First-principles data

We ran r²SCAN on Ir4InB4 (space group P42/n) and found that its electronic density of states at the Fermi level N(EF) is 0.19 per eV per atom. When Ag2Ga6Mg (space group No. 191) is calculated with r²SCAN, the EFG Vzz (Mg) is -0.26 ×10²¹ V/m², the Mg-site field-gradient asymmetry parameter is 0.00, the magnitude of the Mg quadrupole coupling constant is 1.27 MHz, the maximum magnesium nuclear quadrupole resonance (NQR) frequency is 0.382 MHz, the EFG Vzz (Ag) is -2.39 ×10²¹ V/m² and the Ag-site field-gradient asymmetry parameter is 0.00. When AgBaF4 (space group No. 140) is calculated with r²SCAN, the largest sphere-integrated spin magnetic moment is 0.57 μB and the total energy of the lowest non-AM ordering minus that of the lowest AM ordering is -2.3 meV per magnetic atom. We ran r2SCAN+rVV10 on Rb6S4Zn (space group No. 186) and found that its ΔHf is -1.26 eV/atom.